DFT results

| Crystal | Space group | Case | Theory | Remark | Effective mass of electrons [m_0] |
|---|---|---|---|---|---|
| Sr6N2BiSb | Fm-3m | - | r2SCAN | - | 0.22 |
| Y3ScO6 | R3, No. 146 | - | r2SCAN | - | 0.75 |
| Zn7S3Se4 | Imm2, No. 44 | - | r2SCAN | - | 0.15 |
| Sc2In2P3F3 | C2, No. 5 | - | PBEsol | - | 0.21 |
| C20H16Br2 | P-1, No. 2 | at a pressure of 6 GPa | LDA | - | 1.16 |
| Ag2MgC2O6 | R-3, No. 148 | - | PBEsol | - | 0.59 |
| Ba2YNbO6 | Fm-3m | +0.5% uniaxial strain along [111] | PBEsol | doubtful | 0.65 |
| AgCNS | C2/c | - | r2SCAN | - | 0.69 |
| CaPb2Hf3O9 | Cmmm, No. 65 | at a pressure of 3 GPa | r2SCAN | - | 0.58 |
| As2S3 (arsenic(III) sulfide) | P2_1/m, No. 11 | at the lattice parameters of Sb2S3 | SOGGA11 | doubtful | 0.15 |
| orthorhombic germanium monosulfide | - | sheared by +5.4% between the [100] and [010] axes | LDA | doubtful | 0.37 |
| kyanite (Al2SiO5) | - | (100)-plane biaxial strain: -3.6% | PBEsol | - | 0.42 |
| MgGa2SnN4 | Pmm2, No. 25 | - | LDA | - | 0.12 |
| CsPbCO3H | P-6m2, No. 187 | - | PBEsol | - | 0.17 |
| C14H18Br2At2N2 | P-1 | -0.75% uniaxial strain along [100] | HSE06 | doubtful | 2.74 |
| W3MoSe4Te4 | Cm | +1% uniaxial strain along [100] | r2SCAN+D3(BJ) | doubtful | 0.52 |
| Ca3As2 (calcium arsenide) | P6_3/mmc, No. 194 | - | PBEsol | - | 0.22 |
| C16H12N8Se2 | P-1, No. 2 | - | LDA | doubtful | 5.60 |
| NaBiTi2O6 (bismuth sodium titanate) | R3, No. 146 | (0001)-plane biaxial strain: +2.4% | r2SCAN | doubtful | 1.05 |
| Rb3PoF | Pm-3m | - | mBJ+SOC | - | 0.30 |
| MgCdCl2 | C2/m, No. 12 | - | HSE06 | doubtful | 0.16 |
| Ba2CaB2O6 | R-3m, No. 166 | - | WC | - | 0.50 |
| C4H10N2O2 | Pnma, No. 62 | (100)-plane biaxial strain: -0.8% | r2SCAN+D3(BJ) | - | 2.11 |
| BaCa3Se4 | Imma, No. 74 | - | PBEsol | - | 0.40 |